Relaxed structures from a DFT study of interstitial H near the interface of amorphous SiO2 on β-Ga2O3(010)

They can include metastable forms and reference structures, such as a clean host or a free molecule. Learned potentials proposed many of the starting structures, and made any amorphous part.

A periodic cell (Ga64HO176Si40, charge +1), relaxed in r2SCAN:
281
Lattice="12.2476 0 0 -2.7362 11.2917 0 0 0 24.9266" pbc="T T T"
O 1.24 3.091 0.143
O 8.743 5.085 0.353
Ga 9.793 6.67 0.426
O 9.937 2.686 0.461
Ga 6.744 5.091 0.509
Ga 0.216 4.508 0.601
O 7.766 10.493 0.573
Ga 4.072 0.977 0.652
O 3.876 9.542 0.72
O 6.095 1.325 0.814
O 5.248 4.196 0.754
O 4.605 7.019 0.784
O 8.423 8.028 0.769
O 1.123 6.085 0.883
O 2.196 0.638 1.014
O 0.779 8.793 0.988
Ga 5.455 10.293 1.007
Ga -2.208 11.218 0.992
Ga 2.896 6.375 1.215
Ga 2.468 9.466 1.812
O -1.494 6.815 2.015
O -0.734 4.117 2.185
Ga 0.403 7.368 2.236
O -2.209 9.782 2.183
O -0.016 1.192 2.299
O 3.763 2.14 2.333
Ga 4.474 3.827 2.291
O 6.949 5.865 2.278
O 6.315 8.933 2.331
Ga 7.052 1.508 2.409
O 7.816 3.189 2.386
Ga 9.734 3.377 2.389
Ga 5.709 7.177 2.367
O 1.78 11.01 2.36
O 8.294 0.138 2.501
Ga 1.867 1.768 2.453
O 3.169 5.121 2.517
O 2.448 7.678 2.52
Ga 8.281 9.092 2.454
O 9.244 4.813 3.714
Ga 9.862 6.563 3.676
Ga -1.08 9.937 3.703
Ga 11.249 0.902 3.793
O 10.003 2.241 3.838
O 1.529 2.967 3.846
Ga 0.257 4.277 3.753
Ga 7.248 4.54 3.767
O 0.847 6.039 3.825
O 8.591 7.888 3.827
O 0.052 8.502 3.753
H 4.197 8.55 3.793
O 7.833 10.444 3.848
O 2.27 0.405 3.889
Ga 4.283 0.687 3.907
O 6.106 1.276 3.947
O 5.411 3.997 3.885
O 4.718 7.026 3.907
O 4 9.518 3.909
Ga 2.844 6.296 4.008
Ga 5.852 10.256 3.962
O 7.747 3.194 5.339
O -0.706 4.036 5.297
O 7.016 5.698 5.331
O -1.472 6.73 5.273
O -2.046 9.701 5.288
O -0.045 1.089 5.354
Ga 1.784 1.706 5.362
O 3.763 1.985 5.374
Ga 9.717 3.428 5.365
Ga 4.4 3.742 5.424
O 3.159 5.109 5.446
Ga 5.802 7.051 5.446
Ga 0.351 7.342 5.352
O 2.344 7.619 5.397
O 6.359 8.842 5.359
Ga 8.369 9.091 5.38
Ga 2.901 9.395 5.437
O 1.711 10.751 5.418
O 8.326 0.069 5.464
Ga 7.123 1.455 5.462
O 9.953 2.182 6.817
O 1.555 2.875 6.841
Ga 0.325 4.229 6.812
O 9.221 4.716 6.803
Ga 9.771 6.489 6.817
O 8.566 7.873 6.825
Ga -1.056 9.87 6.848
O 2.287 0.354 6.893
Ga 11.196 0.849 6.875
O 6.077 1.186 6.945
Ga 7.221 4.484 6.872
O 0.894 5.99 6.869
O 0.131 8.478 6.889
O 3.945 9.551 6.937
Ga 5.804 10.118 6.93
O 7.836 10.387 6.865
Ga 4.256 0.623 6.977
O 5.374 3.909 6.976
Ga 2.917 6.253 6.988
O 4.78 6.852 6.951
Ga 1.786 1.665 8.318
O 7.731 3.076 8.322
Ga 9.737 3.313 8.329
O -0.683 3.94 8.307
Ga 8.331 9.066 8.343
O 8.307 0.039 8.423
O -0.02 0.981 8.39
O 7.102 5.677 8.379
O -1.497 6.627 8.373
Ga 0.347 7.226 8.428
O 2.342 7.569 8.412
O 6.322 8.811 8.387
O -2.065 9.616 8.37
Ga 7.042 1.363 8.503
O 3.761 1.958 8.474
O 3.141 5.055 8.464
Ga 5.822 6.996 8.503
Ga 2.943 9.333 8.482
O 1.709 10.699 8.51
Ga 4.436 3.746 8.618
O 9.319 4.559 9.743
O 10.077 2.082 9.831
O 1.441 2.759 9.819
Ga 0.272 4.164 9.843
O 8.512 7.788 9.757
Ga 11.259 0.734 9.945
Ga 7.365 4.36 9.886
O 0.884 5.886 9.912
Ga 9.718 6.38 9.885
Ga -1.094 9.695 9.937
Ga 5.8 10.141 9.875
O 7.81 10.346 9.861
O 2.251 0.18 9.964
O 6.013 1.179 10.024
Ga 2.882 6.272 9.975
O 4.777 6.878 9.988
O -0.077 8.213 10.011
O 3.949 9.596 9.984
Ga 4.203 0.604 10.057
O 5.52 4.104 10.074
O 7.861 3.088 11.231
Ga 1.752 1.63 11.279
Ga 9.731 3.176 11.314
O 3.48 5.056 11.338
O 2.369 7.552 11.311
Ga 8.124 8.734 11.308
O 3.594 1.854 11.418
O -0.651 3.805 11.426
Ga 5.305 5.747 11.366
O 7.239 5.71 11.388
O 9.897 9.572 11.381
O 8.173 0.117 11.49
O 6.302 9.143 11.509
O 0.042 0.816 11.596
Ga 6.992 1.546 11.57
Ga 0.572 7.152 11.642
Ga 3.071 9.194 11.583
O 9.861 6.158 11.692
O 1.609 10.4 11.757
Ga 3.451 3.503 12.183
O 1.641 3.152 12.548
Si 8.424 6.229 12.481
Si -2.261 10.758 12.488
Si 5.564 10.166 12.587
O -0.043 8.515 12.696
Si 0.295 4.125 12.778
O 0.595 5.675 12.756
O 8.14 7.76 12.84
O -0.712 11.08 12.846
O 9.823 2.284 12.897
O 5.896 1.532 12.979
O 4.144 9.569 12.984
Si 0.544 9.967 12.958
O 5.082 6.287 13.113
O 4.612 3.765 13.701
O 9.041 10.416 13.703
O 8.516 5.281 13.779
O 6.441 10.636 13.832
O -0.391 3.469 14.076
Si 5.733 2.543 14.18
Si 10.533 2.548 14.307
Si 4.55 5.406 14.313
O 1.08 10.014 14.483
O 7.092 3.267 14.555
Si 7.8 10.865 14.667
O 3.001 5.535 14.797
O 10.823 1.115 15.026
Si 8.296 4.246 14.995
O 9.598 3.381 15.319
O 5.062 1.827 15.435
O 5.54 5.456 15.558
O 1.302 7.521 15.576
Si 1.272 9.142 15.836
O 7.716 9.924 15.957
Si 2.324 6.338 16.055
O 7.933 4.97 16.383
O 7.09 7.407 16.42
O 2.692 9.568 16.476
O 5.209 9.227 16.564
Si 6.643 5.89 16.658
O 3.595 7.102 16.728
Si 6.772 8.929 16.806
Si 4.622 2.03 16.961
O 0.167 9.524 16.957
O 3.1 1.507 17.052
O 1.611 5.286 17.094
Si 3.832 8.656 17.151
O 4.699 3.591 17.399
O 5.577 1.198 17.969
O 6.109 5.618 18.166
O 0.811 1.917 18.324
O 10.536 2.213 18.402
O 6.999 9.099 18.38
Si 2.329 1.419 18.468
O 7.978 2.058 18.51
O 8.762 11.023 18.457
Si 1.076 5.495 18.636
Si 0.006 9.713 18.561
Si 5.264 4.36 18.727
O -0.535 5.412 18.759
O 3.72 8.64 18.773
Si 11.726 1.267 18.929
O 1.58 6.995 18.933
O -1.143 8.682 19.013
O -0.458 11.194 18.968
Si 6.521 1.769 19.157
Si 9.256 2.721 19.239
O 9.375 4.325 19.387
O 1.354 9.481 19.43
Si 7.849 10.019 19.362
O 3.111 2.359 19.518
O 6.059 3.261 19.617
Si 2.371 8.232 19.579
O 4.085 4.845 19.713
O 1.596 4.471 19.794
Si 10.551 5.317 19.885
O 9.83 6.726 20.129
Si 10.154 8.288 20.236
Si 2.982 3.785 20.284
O 8.765 9.068 20.265
O 6.472 0.735 20.39
O 6.901 10.859 20.366
O 11.651 1.203 20.569
O 9.247 2.14 20.755
O 2.685 7.819 21.097
Si 10.157 0.876 21.2
O -1.009 4.92 21.322
O -1.383 8.675 21.645
Si 5.764 0.394 21.805
O 4.252 0.955 21.811
O 3.207 3.433 21.853
O 3.224 10.114 22.127
Si 2.888 8.585 22.493
O 10.05 0.626 22.748
Si 3.437 2.036 22.732
O -0.196 2.941 22.835
Si 11.108 4.247 22.765
O 6.563 1.185 22.963
O 1.927 1.444 22.957
O 9.54 3.813 22.951
O 4.114 7.762 23.225
Si -1.895 8.694 23.157
O 8.818 9.297 23.349
O 1.533 8.45 23.384
O 10.281 7.216 23.744
Si 0.781 2.123 23.833
O -0.874 9.604 24.043
O 6.42 6.313 24.062
O 4.074 2.242 24.176
O -0.888 5.015 24.187
Si 5.31 7.45 24.234
Si 7.031 1.519 24.422
O 7.514 3.093 24.399
Si 9.019 3.685 24.447
O 6.222 8.857 24.38
Si 0.727 9.445 24.407
O -0.143 0.901 24.474
Ga 10.204 0.913 24.493
O 1.53 10.802 24.466
Si 7.836 9.101 24.594
O 8.335 0.568 24.807

A periodic cell (Ga64HO176Si40, charge +1), relaxed in r2SCAN:
281
Lattice="12.2476 0 0 -2.7362 11.2917 0 0 0 24.9266" pbc="T T T"
O 1.233 3.107 0.106
O 9.951 2.72 0.449
O 8.764 5.135 0.358
Ga 4.057 1.182 0.502
Ga 6.723 5.049 0.529
Ga 9.813 6.715 0.468
O 7.634 10.497 0.513
Ga 0.223 4.534 0.592
O 6.077 1.361 0.82
O 5.21 4.175 0.807
O 4.599 7.036 0.81
O 8.423 8.05 0.769
O 4.008 9.65 0.799
O 1.129 6.116 0.869
O 2.256 0.643 1.037
Ga 5.626 10.372 0.986
Ga -2.138 11.204 0.977
O 0.544 8.907 1.081
Ga 2.908 6.325 1.22
O -1.475 6.8 2.051
H 1.016 10.27 2.069
O -0.693 4.103 2.187
Ga 0.425 7.434 2.223
O -2.218 9.779 2.182
O 0.024 1.156 2.307
O 3.83 2.046 2.326
O 6.947 5.845 2.284
Ga 3.103 9.391 2.302
Ga 7.094 1.515 2.403
O 7.837 3.196 2.384
Ga 9.766 3.382 2.397
Ga 4.471 3.794 2.356
Ga 5.705 7.17 2.411
O 6.353 8.909 2.356
O 8.362 0.172 2.514
Ga 1.891 1.726 2.502
O 3.13 5.058 2.527
O 2.463 7.647 2.509
Ga 8.291 9.049 2.485
O 1.775 10.669 2.554
O 9.265 4.791 3.732
Ga 9.905 6.534 3.706
Ga -1.121 9.887 3.744
Ga 11.254 0.869 3.789
O 10.033 2.229 3.83
Ga 0.303 4.272 3.758
Ga 7.259 4.535 3.781
O 0.878 6.032 3.841
O 0.038 8.479 3.797
O 2.301 0.349 3.895
O 6.102 1.206 3.908
O 1.568 2.939 3.865
O 5.43 3.931 3.922
O 4.742 6.88 3.924
O 8.631 7.859 3.853
O 4.023 9.592 3.904
O 7.846 10.414 3.863
Ga 4.287 0.645 3.985
Ga 2.88 6.283 4.026
Ga 5.836 10.201 3.965
O -0.028 1.058 5.35
O 7.759 3.148 5.334
O -0.675 4.003 5.294
O -1.447 6.695 5.307
O -2.055 9.679 5.33
Ga 7.128 1.406 5.443
Ga 1.793 1.678 5.394
O 3.769 1.955 5.386
Ga 9.736 3.398 5.367
O 7.03 5.668 5.351
Ga 5.791 7.018 5.447
Ga 0.378 7.315 5.371
O 2.366 7.594 5.412
O 6.37 8.804 5.374
Ga 8.362 9.054 5.406
Ga 2.987 9.353 5.408
O 8.358 0.045 5.469
Ga 4.407 3.718 5.46
O 3.155 5.067 5.467
O 1.749 10.705 5.461
O 9.98 2.157 6.82
Ga 0.34 4.203 6.819
O 9.236 4.68 6.808
Ga 9.785 6.456 6.839
O 8.58 7.84 6.849
O 2.303 0.32 6.906
Ga 11.215 0.818 6.876
O 6.092 1.159 6.942
O 1.568 2.845 6.863
Ga 7.236 4.45 6.88
O 0.911 5.962 6.89
O 0.142 8.444 6.916
O 3.977 9.52 6.945
Ga -1.041 9.834 6.877
Ga 5.825 10.097 6.939
O 7.849 10.358 6.884
Ga 4.279 0.566 7.013
O 5.389 3.875 7.003
Ga 2.929 6.22 7.004
O 4.79 6.815 6.968
Ga 1.804 1.632 8.339
O 7.75 3.048 8.33
Ga 9.754 3.285 8.336
O -0.667 3.913 8.316
O 8.325 0.014 8.434
O -0.004 0.948 8.396
O 7.118 5.645 8.391
O -1.482 6.596 8.392
Ga 0.361 7.195 8.448
O 2.358 7.537 8.429
O 6.338 8.781 8.404
Ga 8.344 9.034 8.362
O -2.053 9.586 8.396
Ga 7.058 1.336 8.501
O 3.776 1.921 8.491
O 3.154 5.02 8.483
Ga 5.838 6.965 8.513
Ga 2.966 9.296 8.481
O 1.726 10.659 8.537
Ga 4.449 3.712 8.643
O 10.096 2.055 9.839
O 1.45 2.727 9.834
O 9.337 4.531 9.754
O 8.526 7.759 9.776
Ga 0.286 4.137 9.853
Ga 7.383 4.335 9.895
O 0.9 5.856 9.928
Ga 9.734 6.353 9.903
Ga 5.813 10.112 9.883
O 7.825 10.317 9.879
O 2.264 0.149 9.98
Ga 11.275 0.704 9.952
O 6.028 1.155 10.025
Ga 2.897 6.243 9.989
O 4.792 6.846 10
O -0.068 8.178 10.038
O 3.964 9.567 9.99
Ga -1.082 9.663 9.961
Ga 4.221 0.565 10.086
O 5.538 4.074 10.095
O 7.879 3.064 11.24
Ga 1.762 1.601 11.295
Ga 9.747 3.149 11.322
O 2.385 7.526 11.327
Ga 8.133 8.71 11.322
O 3.604 1.828 11.433
O -0.639 3.782 11.437
O 3.493 5.027 11.353
Ga 5.322 5.715 11.376
O 7.256 5.684 11.402
O 9.912 9.542 11.407
O 8.184 0.092 11.498
O 6.311 9.117 11.522
O 0.051 0.788 11.609
Ga 7.007 1.523 11.57
Ga 3.087 9.168 11.587
O 9.878 6.135 11.709
Ga 0.587 7.131 11.664
O 1.627 10.387 11.758
Ga 3.459 3.476 12.198
Si 8.439 6.208 12.494
Si -2.25 10.734 12.506
O 1.649 3.127 12.564
Si 5.574 10.144 12.595
O -0.005 8.503 12.724
Si 0.304 4.101 12.791
O 0.604 5.653 12.774
O 9.834 2.258 12.908
O 8.151 7.738 12.854
O -0.7 11.062 12.856
O 5.907 1.52 12.977
O 4.152 9.549 12.993
Si 0.568 9.962 12.971
O 5.096 6.253 13.123
O 4.606 3.735 13.729
O 9.056 10.397 13.726
O 8.535 5.264 13.794
O 6.452 10.613 13.84
O -0.384 3.445 14.089
Si 5.746 2.52 14.187
Si 10.54 2.525 14.319
Si 4.553 5.382 14.325
O 1.112 10.039 14.493
O 7.098 3.258 14.557
Si 7.807 10.842 14.682
O 3.007 5.537 14.814
O 10.826 1.093 15.043
Si 8.306 4.228 15.005
O 9.603 3.356 15.331
O 5.104 1.78 15.443
O 5.539 5.432 15.571
O 1.324 7.547 15.556
Si 1.288 9.159 15.844
O 7.71 9.901 15.971
Si 2.326 6.358 16.055
O 7.94 4.954 16.392
O 7.075 7.388 16.415
O 2.695 9.575 16.521
O 5.213 9.228 16.644
Si 6.645 5.869 16.662
O 3.59 7.107 16.76
Si 6.779 8.905 16.832
O 3.102 1.481 17.013
Si 4.63 1.997 16.956
O 0.16 9.518 16.953
O 1.568 5.335 17.089
Si 3.826 8.655 17.206
O 4.705 3.563 17.378
O 5.559 1.178 17.999
O 0.776 1.917 18.23
O 6.11 5.594 18.169
Si 2.29 1.414 18.407
O 10.502 2.251 18.378
O 7.061 9.038 18.403
O 8.722 11.045 18.404
O 7.941 2.1 18.53
Si 1.022 5.542 18.623
Si -0.011 9.72 18.554
Si 5.236 4.348 18.709
O -0.59 5.48 18.749
O 3.701 8.633 18.828
Si 11.695 1.289 18.869
O -0.51 11.198 18.933
O 1.554 7.018 18.978
O -1.134 8.672 19.03
Si 6.494 1.775 19.182
Si 9.234 2.755 19.238
O 9.342 4.359 19.392
O 1.34 9.523 19.428
Si 7.864 10.033 19.353
O 3.052 2.365 19.461
O 5.988 3.254 19.643
O 4.019 4.857 19.636
Si 2.334 8.262 19.626
O 1.522 4.473 19.746
Si 10.515 5.354 19.892
Si 2.916 3.8 20.203
O 9.799 6.761 20.18
Si 10.168 8.318 20.273
O 8.813 9.158 20.299
O 6.892 10.882 20.329
O 6.479 0.742 20.418
O 11.652 1.22 20.511
O 9.256 2.163 20.751
Si 10.167 0.89 21.166
O 2.596 7.889 21.166
O -1.024 4.915 21.307
O -1.348 8.686 21.675
Si 5.756 0.424 21.831
O 4.237 0.977 21.789
O 3.137 3.461 21.772
O 3.222 10.157 22.206
Si 3.397 2.086 22.644
Si 2.856 8.628 22.571
O 10.087 0.614 22.713
Si 11.092 4.239 22.749
O -0.247 2.903 22.819
O 1.916 1.458 22.944
O 9.516 3.829 22.948
O 6.521 1.27 22.977
Si -1.831 8.764 23.197
O 4.075 7.758 23.261
O 8.854 9.307 23.366
O 1.541 8.524 23.522
Si 0.761 2.127 23.818
O 10.433 7.315 23.854
O -0.856 9.777 24.02
O 4.057 2.396 24.064
O 6.356 6.227 24.06
O -0.879 5.005 24.159
Si 5.297 7.409 24.235
O 6.245 8.781 24.293
Ga 10.212 0.959 24.447
Si 7.023 1.585 24.431
O 7.5 3.17 24.438
O -0.133 0.889 24.49
Si 9.028 3.738 24.459
Si 0.721 9.534 24.526
Si 7.825 9.086 24.564
O 1.546 10.889 24.554
O 8.34 0.663 24.783

A periodic cell (Ga64HO176Si40, charge -1), relaxed in r2SCAN:
281
Lattice="12.2476 0 0 -2.7362 11.2917 0 0 0 24.9266" pbc="T T T"
O 1.236 3.153 0.166
O 8.643 5.121 0.214
Ga 9.744 6.672 0.229
O 9.92 2.762 0.443
Ga 6.714 5.207 0.521
Ga 0.171 4.552 0.619
O 7.694 10.53 0.581
Ga 4.134 0.937 0.67
O 8.425 8.077 0.705
O 6.133 1.354 0.797
O 5.307 4.186 0.753
O 4.573 7.071 0.817
O 3.927 9.6 0.805
O 1.114 6.112 0.86
O 2.232 0.705 1.01
O 0.519 8.864 0.952
Ga 5.527 10.353 1.013
Ga -2.139 11.233 1.058
Ga 2.853 6.466 1.267
O -1.553 6.632 1.755
Ga 0.257 7.425 2.018
O -0.695 4.085 2.216
Ga 2.835 9.553 2.238
O -2.169 9.79 2.2
O 0.011 1.217 2.327
O 3.801 2.192 2.337
Ga 4.502 3.878 2.292
O 6.927 5.952 2.279
O 6.355 8.955 2.348
O 1.883 11.089 2.292
Ga 7.077 1.562 2.402
O 7.842 3.253 2.379
Ga 9.75 3.44 2.431
Ga 5.652 7.248 2.434
O 8.34 0.204 2.504
Ga 1.916 1.807 2.483
O 3.195 5.175 2.508
O 2.303 7.741 2.538
Ga 8.335 9.071 2.466
O -0.583 7.863 3.643
O 9.297 4.881 3.719
Ga 10.079 6.667 3.66
H 0.686 9.689 3.714
Ga -0.869 9.841 3.683
Ga 11.26 0.887 3.804
O 10.017 2.249 3.846
Ga 0.276 4.241 3.795
Ga 7.294 4.638 3.752
O 8.654 7.866 3.83
O 3.95 9.643 3.822
O 2.292 0.517 3.908
Ga 4.289 0.696 3.892
O 6.113 1.355 3.935
O 1.589 3.003 3.876
O 5.456 4.048 3.885
Ga 5.792 10.22 3.931
O 7.847 10.432 3.861
O 0.958 5.911 4.006
Ga 2.855 6.306 4.047
O 4.708 6.964 3.953
O -0.692 3.948 5.334
Ga 8.423 9.093 5.344
O -1.975 9.697 5.251
O 8.352 0.07 5.446
O -0.031 1.09 5.37
Ga 7.146 1.454 5.437
Ga 1.812 1.718 5.354
O 3.813 2.013 5.429
O 7.772 3.206 5.358
Ga 9.722 3.429 5.376
Ga 4.457 3.76 5.423
O 7.037 5.721 5.37
O -1.482 6.527 5.437
Ga 0.309 7.184 5.364
O 2.316 7.631 5.42
O 6.372 8.842 5.364
Ga 2.968 9.384 5.351
O 1.813 10.804 5.438
O 3.221 5.117 5.498
Ga 5.789 7.061 5.451
O 9.95 2.168 6.848
Ga 0.331 4.21 6.83
O 8.582 7.891 6.837
Ga -1.022 9.863 6.815
O 2.321 0.35 6.916
Ga 4.299 0.653 6.942
Ga 11.211 0.853 6.876
O 1.573 2.868 6.861
Ga 7.237 4.483 6.875
O 9.211 4.678 6.886
O 0.922 5.957 6.949
Ga 9.73 6.463 6.903
O 0.122 8.432 6.867
O 3.978 9.542 6.905
Ga 5.834 10.115 6.892
O 7.867 10.386 6.874
O 6.125 1.218 6.951
O 5.407 3.922 7.007
Ga 2.933 6.263 6.998
O 4.798 6.862 6.986
Ga 1.803 1.657 8.311
Ga 9.742 3.316 8.343
O -0.671 3.931 8.338
Ga 8.363 9.077 8.331
O 8.34 0.029 8.415
O -0.009 0.988 8.408
O 7.744 3.076 8.386
O 7.126 5.678 8.412
O -1.492 6.622 8.441
Ga 0.351 7.237 8.421
O 2.358 7.58 8.434
O 6.353 8.814 8.405
Ga 2.965 9.347 8.435
O -2.032 9.628 8.363
Ga 7.081 1.356 8.498
O 3.787 1.974 8.501
O 3.164 5.069 8.5
Ga 5.849 7.003 8.513
O 1.742 10.721 8.499
Ga 4.46 3.763 8.628
O 1.471 2.763 9.826
O 9.342 4.559 9.795
O 8.54 7.799 9.772
Ga 5.814 10.124 9.848
O 10.08 2.085 9.866
Ga 0.301 4.17 9.853
Ga 7.375 4.361 9.899
Ga 9.732 6.383 9.941
Ga -1.069 9.704 9.925
O 7.837 10.349 9.889
O 2.278 0.189 9.981
Ga 4.225 0.647 10.004
Ga 11.271 0.745 9.955
O 6.042 1.188 10.025
O 0.899 5.895 9.96
Ga 2.906 6.296 9.978
O 4.8 6.898 10.004
O -0.034 8.236 10.013
O 3.957 9.604 9.963
O 5.526 4.116 10.111
Ga 1.787 1.636 11.277
O 7.865 3.123 11.284
Ga 9.743 3.213 11.32
O 2.4 7.553 11.34
Ga 8.136 8.767 11.296
O 3.633 1.856 11.436
O -0.615 3.806 11.445
O 3.495 5.086 11.378
O 7.248 5.737 11.408
Ga 5.32 5.767 11.374
O -2.323 9.584 11.392
O 8.194 0.131 11.472
O 6.303 9.143 11.504
O 0.071 0.831 11.612
Ga 7.019 1.559 11.558
Ga 0.603 7.138 11.637
Ga 3.081 9.21 11.559
O 9.863 6.151 11.751
O 1.618 10.388 11.776
Ga 3.493 3.513 12.177
Si 8.414 6.261 12.506
Si -2.24 10.77 12.495
O 1.682 3.155 12.565
Si 5.569 10.182 12.562
O -0.039 8.488 12.7
Si 0.334 4.123 12.79
O 0.622 5.676 12.791
O 8.152 7.801 12.844
O 9.828 2.336 12.92
O -0.693 11.066 12.872
O 5.961 1.548 13
O 4.15 9.593 12.969
Si 0.553 9.94 12.954
O 5.113 6.321 13.127
O 4.679 3.792 13.709
O 9.054 10.454 13.718
O 8.459 5.329 13.824
O 6.445 10.665 13.806
O -0.348 3.461 14.094
Si 5.771 2.555 14.195
Si 10.547 2.584 14.322
Si 4.597 5.431 14.323
O 1.087 9.975 14.483
O 7.111 3.267 14.662
Si 7.792 10.894 14.653
O 3.039 5.509 14.798
O 10.797 1.142 15.043
Si 8.307 4.284 15.037
O 9.637 3.45 15.334
O 5.05 1.82 15.414
O 5.584 5.553 15.575
O 1.289 7.466 15.559
Si 1.242 9.087 15.821
O 7.668 9.946 15.94
Si 2.312 6.284 16.041
O 7.961 5.02 16.427
O 5.131 9.128 16.442
O 2.637 9.517 16.506
O 7.143 7.464 16.615
Si 6.67 5.936 16.714
O 3.552 7.044 16.764
Si 6.693 8.995 16.805
Si 4.615 2.023 16.94
O 0.111 9.464 16.918
O 3.092 1.5 17.031
O 1.597 5.216 17.06
Si 3.789 8.602 17.15
O 4.703 3.587 17.374
O 5.565 1.187 17.947
O 6.1 5.607 18.196
O 0.809 1.881 18.307
O 6.716 9.409 18.347
O 10.52 2.138 18.381
Si 2.33 1.385 18.45
O 7.961 2.033 18.494
Si -0.047 9.654 18.522
O 8.796 10.979 18.546
Si 1.077 5.428 18.608
Si 5.251 4.339 18.721
O -0.532 5.346 18.719
O 3.693 8.607 18.776
Si 11.734 1.245 18.949
O 1.589 6.921 18.909
O -1.232 8.649 18.932
O -0.458 11.153 18.924
Si 6.505 1.744 19.148
Si 9.252 2.674 19.225
O 9.398 4.274 19.372
O 1.29 9.391 19.397
Si 7.777 10.009 19.373
O 3.115 2.317 19.503
O 6.046 3.238 19.603
Si 2.339 8.173 19.58
O 4.064 4.811 19.698
O 1.588 4.402 19.762
Si 10.591 5.243 19.884
O 8.569 8.78 20.009
O 9.905 6.653 20.173
Si 10.063 8.237 20.152
Si 2.976 3.739 20.282
O 6.442 0.71 20.371
O 7.004 10.818 20.526
O 11.674 1.267 20.583
O 9.229 2.092 20.733
O 2.62 7.761 21.104
Si 10.205 0.91 21.258
O -0.939 4.827 21.288
O -1.569 8.854 21.512
Si 5.72 0.361 21.789
O 4.229 0.967 21.784
O 3.2 3.415 21.846
O 3.133 10.069 22.036
Si 2.801 8.565 22.497
O 10.107 0.76 22.805
Si 3.441 2.027 22.759
Si 11.13 4.244 22.773
O -0.191 2.935 22.893
O 9.556 3.841 22.916
O 6.557 1.08 22.952
O 1.927 1.463 22.996
Si -1.985 8.792 23.062
O 4.043 7.801 23.25
O 8.736 9.399 23.307
O 1.455 8.446 23.385
O 10.171 7.271 23.536
Si 0.797 2.136 23.901
O -0.927 9.672 23.91
O 6.339 6.371 24.042
O -0.88 5.086 24.15
O 4.117 2.238 24.174
O 7.501 3.057 24.269
Si 5.25 7.517 24.261
Si 7.039 1.501 24.389
Si 8.964 3.695 24.391
O 6.185 8.904 24.352
Si 0.655 9.479 24.406
O 1.479 10.826 24.383
O -0.12 0.913 24.546
Ga 10.229 0.975 24.566
Si 7.795 9.159 24.578
O 8.359 0.594 24.783
